At the GGA-PBEsol level, rhombohedral MgScS2 (space group R-3m, #166) shows an atomic volume of 17.2 Å3/atom.

At the LDA level, the (110) beta-platinum dioxide surface (15.9 Å film) (remark: doubtful: it includes the strain energy of another functional's geometry) shows a surface energy σ of 1.52 J m-2.

At the r²SCAN level, an In-on-Sn substitution in tetragonal La4Ag3Sn (space group I4/mmm, #139) (1 in 4) shows a lattice parameter a of 5.447 Å, a c of 15.51 Å, an average distance from the impurity site to the 8 nearest atoms of 3.379 Å and a change in average atomic volume of 0.056 %.

At the r²SCAN+SOC level, the (100) tetragonal CaAuAl surface (space group P4/nmm, #129) (10.7 Å film) shows a WF of 3.67 eV.

According to r²SCAN, monoclinic WNi2Ru2 (space group C2/m, #12) has a mass density of 13.01 g/cm^3, a mean NN distance of 2.550 Å, a lattice parameter a of 8.270 Å, a cell parameter along the b axis of 3.707 Å, a c of 5.821 Å and an angle β between the conventional lattice vectors a and c of 133.9 deg.

At the r²SCAN+D3(BJ) level, orthorhombic sodium copper trifluoride (space group Pnma, #62) shows a largest atomic spin magnetic moment of 0.783 μB.

According to MS0, a Re-on-Si substitution in orthorhombic copper zinc silicon sulfide (space group Pmn21, #31) (1 in 4) (remark: doubtful) has a calculated widest DOS gap near the Fermi level EF of 0.398 eV. Experiment gives undoped Cu2ZnSiS4 (orthorhombic, wurtzite-derived, Pmn21) a band gap of 2.94 eV.

At the r²SCAN+D3(BJ) level, the (010) orthorhombic silver gallium sulfide surface (space group Pmn21, #31) (15.8 Å film) (remark: doubtful: it includes the strain energy of another functional's geometry) shows a surface energy σ of 0.45 J m-2.